Computed values

orthorhombic NiPt<sub>3</sub>Pd<sub>2</sub>Au<sub>2</sub> intermetallic in Fmm2 / revPBE (remark: doubtful: it includes the strain energy of another functional's geometry) / Pt<sub>2</sub>PdAu–Ni<sub>2</sub>PdAu mixing energy (Pmm2 endmembers as reference): -11.89 meV atom⁻¹